At the DFT-LDA level, ScZr4Cu(101) surface (P4/mmm, No. 123) (12.3 Å thin film) shows a work function of 3.62 eV.
At the HSE06 hybrid DFT level, Au2Ag(001) surface (I4/mmm, No. 139) (6.1 Å thin film) shows a work function of 4.90 eV.
According to DFT-LDA, the (010) surface of SrPt2As2 (P21/c) (4.5 Å film) has a work function of 3.71 eV.
According to HSE06 hybrid DFT, the (0001) surface of Pt6Zn8Al (R-3) (10.3 Å film) has a work function of 4.14 eV.
At the r2SCAN meta-GGA level, the (110) surface of IrGaGe2 (Cmcm) (10.7 Å film) shows a work function of 4.51 eV.
According to r²SCAN+SOC, PdAuIn(11-20) surface (R-3m, No. 166) (6.6 Å thin film) has a work function of 4.53 eV.
According to r2SCAN meta-GGA, Hf3Pd2In3(10-10) surface (P-62m, No. 189) (12.9 Å thin film) has a work function of 4.17 eV.
At the WC level, LaNiAgSi2(100) surface (P4/nmm, No. 129) (8.3 Å thin film) shows a work function of 3.68 eV.
According to GGA-PBEsol, VMo2(010) surface (P2_1/m, No. 11) (10.9 Å thin film) has a work function of 4.65 eV.
At the GGA-PBEsol level, Ta2Al3(100) surface (Fdd2, No. 43) (4.6 Å thin film) shows a work function of 4.59 eV.
According to r²SCAN+SOC, YCuBi2(100) surface (P4/nmm, No. 129) (9.0 Å thin film) has a work function of 3.88 eV.
According to vdW-DF3-opt1, a (0001) film of V4Mo (about 9 Å thick ({111} on the underlying cubic axes)) has a work function of 3.95 eV.